First-principles data

Calculations on CoIrAl2 in Fm-3m with r2SCAN yield a calculated density of 10.04 g/cm3, an energy above the convex hull of competing phases of -19 meV atom⁻¹, an E_coh of 5.58 eV per atom and a total density of states (TDOS) at EF of 0.23 per eV per atom.
Calculations on Ni4IrPd3 in P4/mmm with r2SCAN yield a calculated density of 12.04 g/cm3, an energy above the convex hull of competing phases of 72 meV atom⁻¹, an E_coh of 4.70 eV per atom and a total density of states (TDOS) at EF of 1.09 per eV per atom.
Calculations on Na5In2Ga3O10 in C2/m with r2SCAN yield a calculated density of 5.35 g/cm3, an energy above the convex hull of competing phases of 35 meV atom⁻¹ and an E_coh of 4.31 eV per atom.
Calculations on TcSn15Ge8Si7Te in P1 with r2SCAN yield a calculated density of 5.12 g/cm3, an energy above the convex hull of competing phases of 242 meV atom⁻¹, an E_coh of 3.61 eV per atom and a total density of states (TDOS) at EF of 0.04 per eV per atom.
Calculations on Mg2Ir2Zn in I4/mmm with r2SCAN yield a calculated density of 10.86 g/cm3, an energy above the convex hull of competing phases of 118 meV atom⁻¹, an E_coh of 4.10 eV per atom and a total density of states (TDOS) at EF of 0.32 per eV per atom.
With r2SCAN, we obtain for Zr3Al2Si in Pnma a calculated density of 5.12 g/cm3, an energy above the convex hull of competing phases of 37 meV atom⁻¹, an E_coh of 5.50 eV per atom and a total density of states (TDOS) at EF of 0.58 per eV per atom.
Calculations on Ni3Ta7O20 in C2/m with r2SCAN yield a calculated density of 8.59 g/cm3, an energy above the convex hull of competing phases of 57 meV atom⁻¹ and an E_coh of 6.90 eV per atom.
With r2SCAN+U, we obtain for Ni2In2O7 in Fd-3m a calculated density of 6.90 g/cm3 and an energy above the convex hull of competing phases of 44 meV atom⁻¹.
With r2SCAN, we obtain for K8Sc9Zr18O18N18 in Cm a calculated density of 5.19 g/cm3, an energy above the convex hull of competing phases of 14 meV atom⁻¹, an E_coh of 6.49 eV per atom and a total density of states (TDOS) at EF of 0.06 per eV per atom.
With r2SCAN+D4, we obtain for Sb22Te3 in R3 a calculated density of 6.45 g/cm3, an energy above the convex hull of competing phases of 21 meV atom⁻¹ and a total density of states (TDOS) at EF of 0.03 per eV per atom.
With r2SCAN, we obtain for Sr7Ag24CuF48 in Pm a calculated density of 5.38 g/cm3, an energy above the convex hull of competing phases of 62 meV atom⁻¹, an E_coh of 3.59 eV per atom and a total density of states (TDOS) at EF of 0.11 per eV per atom.
With r2SCAN, we obtain for Sm3Ni3Sb4 in I-43d a calculated density of 8.44 g/cm3, an energy above the convex hull of competing phases of 35 meV atom⁻¹ and a total density of states (TDOS) at EF of 0.61 per eV per atom.
With r2SCAN, we obtain for NaBa2Sr2SiS4 in I-4 a calculated density of 3.56 g/cm3, an energy above the convex hull of competing phases of 50 meV atom⁻¹ and an E_coh of 4.45 eV per atom.
With r2SCAN, we obtain for K2ThTi2O7 in Cmc21 a calculated density of 5.30 g/cm3, an energy above the convex hull of competing phases of 10 meV atom⁻¹ and an E_coh of 6.29 eV per atom.
With r2SCAN+U, we obtain for MgFe5O9 in P-1 a calculated density of 4.90 g/cm3 and an energy above the convex hull of competing phases of 52 meV atom⁻¹.
Calculations on W8Sb3As3Se16 in P3 with r2SCAN+D4 yield a calculated density of 7.79 g/cm3 and an energy above the convex hull of competing phases of 19 meV atom⁻¹.
With r2SCAN+rVV10, we obtain for VF5 in I4 a calculated density of 3.15 g/cm3, an energy above the convex hull of competing phases of 27 meV atom⁻¹ and an E_coh of 4.48 eV per atom.
With r2SCAN, we obtain for Ti5GeC2N2 in R-3m a calculated density of 5.42 g/cm3, an energy above the convex hull of competing phases of 32 meV atom⁻¹, an E_coh of 6.52 eV per atom and a total density of states (TDOS) at EF of 0.36 per eV per atom.
With r2SCAN, we obtain for YTiGe in P4/nmm a calculated density of 5.50 g/cm3, an energy above the convex hull of competing phases of -52 meV atom⁻¹, an E_coh of 5.04 eV per atom and a total density of states (TDOS) at EF of 0.37 per eV per atom.
With r2SCAN, we obtain for YbAgGa2 in Pnma a calculated density of 9.11 g/cm3, an energy above the convex hull of competing phases of -7 meV atom⁻¹, an E_coh of 3.15 eV per atom and a total density of states (TDOS) at EF of 0.64 per eV per atom.
With r2SCAN, we obtain for Ca6TiO8 in Fm-3m a calculated density of 3.31 g/cm3, an energy above the convex hull of competing phases of 15 meV atom⁻¹ and an E_coh of 5.94 eV per atom.
With r2SCAN+U, we obtain for RbNiVO4 in R-3 a calculated density of 3.93 g/cm3 and an energy above the convex hull of competing phases of -9 meV atom⁻¹.
Calculations on Y3Cd2Ga4Ge2 in P-3m1 with r2SCAN yield a calculated density of 6.32 g/cm3, an energy above the convex hull of competing phases of 35 meV atom⁻¹, an E_coh of 3.64 eV per atom and a total density of states (TDOS) at EF of 0.26 per eV per atom.
Calculations on LuTe3 in P-1 with r2SCAN+D4 yield a calculated density of 6.84 g/cm3 and a total density of states (TDOS) at EF of 0.188 per eV per atom.